Computed values

Calculations on rock-salt caesium chloride (Fm-3m, No. 225) with HSEsol yield a calculated band gap of 6.2 eV. In the lab, CsCl (CsCl type, Pm-3m) shows a band gap of 8.3 eV (mostly low-temperature values).